Crystal, Space group, Case, Functional, Remark, Result
diamond cubic Si, Fd-3m, "In on Si's site next to Se on Si's site, in its lowest form at each charge", r²SCAN, -, "P_min (q = 0), lowest principal value of the elastic dipole tensor Pij (P > 0 for expansion) 5.5 eV; P2 (q = 0), elastic dipole tensor eigenvalue with P1 ≤ P2 ≤ P3 (positive for expansion) 11.2 eV; maximum eigenvalue of the elastic dipole tensor Pij for q = 0 (positive = expansive) 11.2 eV"
(0001)-oriented β-Si3N4 covered by NH2 and NH species at respective areal densities of 6.0 and 6.0 per nm², -, "etch step (*N)2(*NH)SiF + HF(g) + H2O(g) → (*N)2SiF2···*NH2 + H2O(g) (HF adding across the Si-N back bond (to *NH), with H2O as the proton's relay; biaxially strained by -2%), supercell cross-section 1.44 nm²", HSE06-D3(BJ)//r²SCAN+rVV10 with a CCSD(T) cluster correction, not checked against measurements; other bonds change too, ΔE (separated reactants → separated products) 0.39 eV; energy of reaction from infinitely separated reactants to surface-bound products prior to desorption -0.01 eV; desorption energy of the gas-phase product 0.40 eV